1. SiB5CP5 (P3m1), (11-20) surface: r2SCAN+rVV10 surface energy σ 2.33 J m⁻²
2. YZr11N16 (Pm), (3 0 2) surface: DFT-r2SCAN surface energy σ 1.70 J m⁻²
3. ZrV(BO3)2 (R-3), (01-12) surface, on: cation: DFT-r2SCAN E_ads(H2O) on a metal or metalloid ion -1.18 eV, E_ads(CO) − E_ads(H2O) on a metal or metalloid ion 0.16 eV
4. MgAl28O42 (P3): PBE0 computed min. direct gap 5.20 eV, crystal density 3.87 g/cc, energy above the convex hull of competing phases 37 meV atom⁻¹